Calculated properties

Within rev-vdW-DF2//r2SCAN+rVV10, the etch step (*Ge)2(*GeCl)SiCl → the surface without it + SiCl2(g) (SiCl2 leaving, with its neighbour's Cl; Ge in place of three of the site's Si neighbours) on Si(100)-(2×1) passivated with one Cl per dimer atom (two per dimer) (cell area 1.18 nm²) (remark: not checked against measurements; for the first to leave a perfect terrace) is found to have a reaction energy with the products still adsorbed of 2.96 eV.